First-principles data

With PBEsol at r2SCAN's lattice, we obtain for the B-Mg pair (B_Al–Mg_Al) in wurtzite aluminium nitride (charge state -1, C1 symmetry) a bond length B-N (the shortest at the defect) of 1.587 Å.

With PBEsol at r2SCAN's lattice, we obtain for the B-Be pair (B_Ga–Be_i) in wurtzite gallium mononitride (charge state +2, Cs symmetry) a bond length B-N (the shortest at the defect) of 1.464 Å and a bond length Be-N (the shortest at the defect) of 1.655 Å.

With r2SCAN meta-GGA, we obtain for the B self-interstitial (B_i) in cubic boron nitride (charge state 0, C_2v symmetry) a bond length B-N (at the defect) of 1.274 Å and a net spin moment of 1 μB.